First-principles data

Formula; Space group; Case; Theory; Remark; Result
HgZn3S2Te2; R3m; -; Stillinger-Weber (force field); -; "elastic stiffness coefficient c44 21.32 GPa; ν (Hill average) 0.359; longitudinal acoustic velocity (polycrystalline average) 4.551 km s⁻¹; aggregate shear-wave velocity V_S 2.136 km s⁻¹; Debye temperature (elastic) 244.9 K"
Ag₁₂Sn₂BiAs; I4/mmm; -; MACE-MPA-0 (machine-learned potential); -; "elastic stiffness coefficient c44 20.15 GPa; ν (Hill average) 0.398; longitudinal acoustic velocity (polycrystalline average) 3.048 km s⁻¹; aggregate shear-wave velocity V_S 1.254 km s⁻¹; Debye temperature (elastic) 156.6 K"
RbCdBiBr₆; P312; keeping the CsCdBiBr₆ lattice; PET-OMAD-S (machine-learned potential); -; "elastic stiffness coefficient c44 2.84 GPa; ν (Hill average) 0.314; longitudinal acoustic velocity (polycrystalline average) 1.870 km s⁻¹; aggregate shear-wave velocity V_S 0.974 km s⁻¹; Debye temperature (elastic) 94.50 K"
In5P2AsSb2; I-4m2; -; r2SCAN; -; "elastic stiffness coefficient c44 35.15 GPa; ν (Hill average) 0.286; Vickers hardness (empirical model) 4.109 GPa; longitudinal acoustic velocity (polycrystalline average) 4.135 km s⁻¹; aggregate shear-wave velocity V_S 2.264 km s⁻¹; Debye temperature (elastic) 242.3 K"
In₂Al₄As₅P; P3m1; keeping the Ga₂Al₄As₅P lattice; SevenNet-l3i5 (machine-learned potential); -; "elastic stiffness coefficient c44 18.72 GPa; ν (Hill average) 0.365; longitudinal acoustic velocity (polycrystalline average) 5.062 km s⁻¹; aggregate shear-wave velocity V_S 2.336 km s⁻¹; Debye temperature (elastic) 275.1 K"
PdB; I4₁/amd; -; MACE-MPA-0 (machine-learned potential); doubtful: the cell is unstable against strain in DFT; "elastic stiffness coefficient c44 80.93 GPa; ν (Hill average) 0.387"
Zr₃S; P6₃22; -; PBEsol; -; "elastic stiffness coefficient c44 43.79 GPa; ν (Hill average) 0.347; longitudinal acoustic velocity (polycrystalline average) 5.388 km s⁻¹; aggregate shear-wave velocity V_S 2.610 km s⁻¹; Debye temperature (elastic) 316.2 K"
CdInBiTe; R3m; -; PBEsol; -; "elastic stiffness coefficient c44 12.81 GPa; ν (Hill average) 0.328; longitudinal acoustic velocity (polycrystalline average) 2.972 km s⁻¹; aggregate shear-wave velocity V_S 1.504 km s⁻¹; Debye temperature (elastic) 151.8 K"